{"formula": "tetragonal SrTiO₃", "case": "technetium atom occupying a titanium lattice site, charge +1, spin 1, about C1 symmetry", "xc": "DD-PBE0 on HSE06 geometries", "remark": "some of the distortion may be the host's own", "N↑ − N↓ summed over all O atoms [electrons]": 0.50, "N↑ − N↓ summed over all Sr atoms [electrons]": 0.01, "N↑ − N↓ summed over all Tc atoms [electrons]": 1.41, "N↑ − N↓ summed over all Ti atoms [electrons]": 0.08}
{"formula": "rutile (TiO₂)", "case": "technetium atom occupying a titanium lattice site, charge 0, spin 3/2, about D2h symmetry", "xc": "DD-PBE0 on HSE06 geometries", "N↑ − N↓ summed over all O atoms [electrons]": 0.55, "N↑ − N↓ summed over all Tc atoms [electrons]": 2.25, "N↑ − N↓ summed over all Ti atoms [electrons]": 0.20}
{"formula": "alpha-quartz SiO2", "sg": "P3221", "case": "S on O's site next to S on O's site, charge +1, spin 1/2, about C2 symmetry", "xc": "DD-PBE0 on HSE06 geometries", "N↑ − N↓ summed over all O atoms [electrons]": 0.08, "N↑ − N↓ summed over all S atoms [electrons]": 0.90, "N↑ − N↓ summed over all Si atoms [electrons]": 0.02}